Computed values

At the GGA-PBEsol level, AsBiCa4Mg2Sb2 (Pm) shows an E_f of -0.88 eV atom⁻¹.